Calculated properties

We ran r2SCAN on Y$_3$Zn$_2$In$_9$ intermetallic (space group Immm, no. 71) and found that its electric field gradient V$_{zz}$ at Zn is -1.74 ×10²¹ V/m², its zinc electric field gradient (EFG) asymmetry parameter is 0.73, its unsigned quadrupole coupling constant (QCC) of Zn is 5.14 MHz and its highest-frequency Zn NQR line is 1.42 MHz.

We ran r2SCAN on Ba$_2$(HF)$_3$(AsF$_6$)(BF$_4$)$_2$F (space group P6$_3$/mmc, no. 194) and found that its electric field gradient V$_{zz}$ at H is 2.03 ×10²¹ V/m², its hydrogen electric field gradient (EFG) asymmetry parameter is 0.01, its unsigned quadrupole coupling constant (QCC) of H is 0.141 MHz and its highest-frequency H NQR line is 0.106 MHz.

We ran r2SCAN on IrSbTe (space group P2$_1$3, no. 198) and found that its electric field gradient V$_{zz}$ at Sb is 33.2 ×10²¹ V/m², its antimony electric field gradient (EFG) asymmetry parameter is 0.00, its unsigned quadrupole coupling constant (QCC) of Sb is 436 MHz, its highest-frequency Sb NQR line is 131 MHz, its electric field gradient V$_{zz}$ at Te is 6.64 ×10²¹ V/m² and its tellurium electric field gradient (EFG) asymmetry parameter is 0.00.

We ran r2SCAN on TiV4Ru5 (space group P4/mmm) and found that its electric field gradient V$_{zz}$ at Ti is 0.24 ×10²¹ V/m², its titanium electric field gradient (EFG) asymmetry parameter is 0.00, its unsigned quadrupole coupling constant (QCC) of Ti is 1.42 MHz and its highest-frequency Ti NQR line is 0.304 MHz.

We ran r2SCAN+rVV10 on the potassium sodium gallium bromide K$_2$Na$_3$GaBr$_6$ (space group C2/m, no. 12) and found that its electric field gradient V$_{zz}$ at K is -0.72 ×10²¹ V/m², its potassium electric field gradient (EFG) asymmetry parameter is 0.18, its unsigned quadrupole coupling constant (QCC) of K is 1.05 MHz, its highest-frequency K NQR line is 0.527 MHz, its electric field gradient V$_{zz}$ at Ga is -0.48 ×10²¹ V/m² and its gallium electric field gradient (EFG) asymmetry parameter is 0.06.

When the thallium strontium iron bromide TlSrFe$_2$Br$_8$ (space group P1, no. 1) is calculated with r2SCAN+U+rVV10, the electric field gradient V$_{zz}$ at Tl is 6.78 ×10²¹ V/m², the thallium electric field gradient (EFG) asymmetry parameter is 0.84, the electric field gradient V$_{zz}$ at Sr is -2.64 ×10²¹ V/m², the strontium electric field gradient (EFG) asymmetry parameter is 0.82, the unsigned quadrupole coupling constant (QCC) of Sr is 19.5 MHz and the highest-frequency Sr NQR line is 3.06 MHz.

We ran r2SCAN on the palladium germanide Pd$_2$Ge (space group Pnma, no. 62) and found that its electric field gradient V$_{zz}$ at Ge is -4.13 ×10²¹ V/m², its germanium electric field gradient (EFG) asymmetry parameter is 0.22, its unsigned quadrupole coupling constant (QCC) of Ge is 19.6 MHz and its highest-frequency Ge NQR line is 3.25 MHz.

We ran r2SCAN+rVV10 on the calcium lanthanum indium telluride CaLa$_2$In$_3$Te$_6$ (space group C2/m, no. 12) and found that its electric field gradient V$_{zz}$ at Ca is -0.17 ×10²¹ V/m², its calcium electric field gradient (EFG) asymmetry parameter is 0.40, its unsigned quadrupole coupling constant (QCC) of Ca is 0.163 MHz, its highest-frequency Ca NQR line is 0.034 MHz, its electric field gradient V$_{zz}$ at La is 0.47 ×10²¹ V/m² and its lanthanum electric field gradient (EFG) asymmetry parameter is 0.89.

We ran r2SCAN+rVV10 on La$_5$GeS$_5$ (space group C2/m, no. 12) and found that its electric field gradient V$_{zz}$ at Ge is 2.01 ×10²¹ V/m², its germanium electric field gradient (EFG) asymmetry parameter is 0.44, its unsigned quadrupole coupling constant (QCC) of Ge is 9.55 MHz and its highest-frequency Ge NQR line is 1.57 MHz.

We ran r2SCAN+rVV10 on C$_4$H$_2$Cl$_2$N$_2$S (space group P2$_1$/c, no. 14) and found that its electric field gradient V$_{zz}$ at S is 26.6 ×10²¹ V/m², its sulfur electric field gradient (EFG) asymmetry parameter is 0.93, its unsigned quadrupole coupling constant (QCC) of S is 44.6 MHz and its highest-frequency S NQR line is 25.3 MHz.

When MgAg8Ga4 (space group C2/m) is calculated with r2SCAN, the electric field gradient V$_{zz}$ at Mg is -0.22 ×10²¹ V/m², the magnesium electric field gradient (EFG) asymmetry parameter is 0.30, the unsigned quadrupole coupling constant (QCC) of Mg is 1.05 MHz and the highest-frequency Mg NQR line is 0.308 MHz.

When the yttrium magnesium copper germanide YMgCu$_2$Ge$_2$ (space group P-3m1, no. 164) is calculated with r2SCAN, the electric field gradient V$_{zz}$ at Cu is 3.26 ×10²¹ V/m², the copper electric field gradient (EFG) asymmetry parameter is 0.00, the unsigned quadrupole coupling constant (QCC) of Cu is 17.3 MHz, the highest-frequency Cu NQR line is 8.67 MHz, the electric field gradient V$_{zz}$ at Ge is 7.87 ×10²¹ V/m² and the germanium electric field gradient (EFG) asymmetry parameter is 0.00.

When Ca2Au2In3Ga (space group Cm) is calculated with r2SCAN, the electric field gradient V$_{zz}$ at Ga is 3.82 ×10²¹ V/m², the gallium electric field gradient (EFG) asymmetry parameter is 0.05, the unsigned quadrupole coupling constant (QCC) of Ga is 15.8 MHz and the highest-frequency Ga NQR line is 7.91 MHz.

We ran r2SCAN on Sc$_5$RhCu$_4$ intermetallic (space group P4/mmm, no. 123) and found that its electric field gradient V$_{zz}$ at Rh is -0.70 ×10²¹ V/m² and its rhodium electric field gradient (EFG) asymmetry parameter is 0.00.

We ran r2SCAN+rVV10 on the bismuth gallium aluminum selenide BiGaAl$_2$Se$_6$ (space group C2/c, no. 15) and found that its electric field gradient V$_{zz}$ at Bi is 10.7 ×10²¹ V/m², its bismuth electric field gradient (EFG) asymmetry parameter is 0.27, its unsigned quadrupole coupling constant (QCC) of Bi is 109 MHz, its highest-frequency Bi NQR line is 18.1 MHz, its electric field gradient V$_{zz}$ at Ga is -3.38 ×10²¹ V/m² and its gallium electric field gradient (EFG) asymmetry parameter is 0.59.

We ran r2SCAN+rVV10 on the lanthanum actinium indium selenide LaAcIn$_2$Se$_4$ (space group P2/m, no. 10) and found that its electric field gradient V$_{zz}$ at La is 3.02 ×10²¹ V/m², its lanthanum electric field gradient (EFG) asymmetry parameter is 0.19, its unsigned quadrupole coupling constant (QCC) of La is 15.0 MHz, its highest-frequency La NQR line is 3.21 MHz, its electric field gradient V$_{zz}$ at Ac is 8.57 ×10²¹ V/m² and its actinium electric field gradient (EFG) asymmetry parameter is 0.36.